Simulation summary

TiZrCaPbO<sub>6</sub> (I-4, #82) | AM05 (remark: doubtful) | effective mass of electrons: 0.97 m₀
Cu<sub>6</sub>AgKO<sub>4</sub> (R-3m, #166) | mBJ | effective mass of electrons: 1.87 m₀
ScInGaN3 (P3m1) | PBEsol | effective mass of electrons: 0.37 m₀
Sn<sub>3</sub>SiS<sub>4</sub>Se<sub>4</sub> (P1, #1) | PBEsol+D3 | effective mass of electrons: 0.30 m₀
InTl<sub>2</sub>SbS<sub>4</sub> (I-42m, #121) | WC (remark: doubtful) | effective mass of electrons: 0.38 m₀
W<sub>3</sub>S<sub>5</sub>Se (Cm, #8), isolated sheet, 2-layer-thick film | PBE+D3(BJ) (remark: doubtful) | effective mass of electrons: 0.63 m₀
In2GaScAl2N6 (Cm) | rVV10 | effective mass of electrons: 0.20 m₀
Ca<sub>2</sub>SrAsBr<sub>3</sub> (P4/mmm, #123) | LDA | effective mass of electrons: 0.36 m₀
SnCo<sub>4</sub>V<sub>4</sub>Si<sub>3</sub> (P-43m, #215) | PBE | effective mass of electrons: 0.44 m₀
ilmenite-type LiNbO3 (R-3) | GLLB-SC (remark: doubtful) | effective mass of electrons: 3.52 m₀
Zr<sub>3</sub>CeO<sub>8</sub> (Pm-3m, #221) | RPBE (remark: doubtful) | effective mass of electrons: 8.12 m₀
GaIn<sub>2</sub>Se<sub>3</sub> (Cm, #8) | PBE+D3 | effective mass of electrons: 0.08 m₀
SnGeSe2 (P21/m) | LDA (remark: doubtful) | effective mass of electrons: 0.20 m₀
V<sub>2</sub>CdMnO<sub>7</sub> (C2, #5) | LDA | effective mass of electrons: 2.32 m₀
LaSi<sub>2</sub>TaO<sub>8</sub> (I-4m2, #119) | PBEsol (remark: doubtful) | effective mass of electrons: 2.15 m₀
In3GaSe4 (Pm) | r2SCAN+D3(BJ) | effective mass of electrons: 0.11 m₀